First-principles data

optB88-vdW//rev-vdW-DF2 run on CC(O)O* → CO2* + C* on Ir(211) (remark: not checked against measurements) finished: ΔE_r (each adsorbed species calculated separately) = -0.07 eV
HSE06-D3(BJ)//r2SCAN+rVV10 run on Si0.5Ge0.5(100)(2×1) with one H per dimer atom, etch step (*Si)2(*SiH)GeH + H(g) → (*Si)2GeH2 + *SiH• (H• breaking the Ge-Si dimer bond, from the Ge side), reactant-state bonds at one Ge centre: r(Ge–H) = 1.54 Å, r(Ge–Si) = 2.40/2.41/2.44 Å, cell area = 1.22 nm² (remark: not checked against measurements; one random arrangement of the alloy) finished: energy of the product relative to the separated reactants = -1.09 eV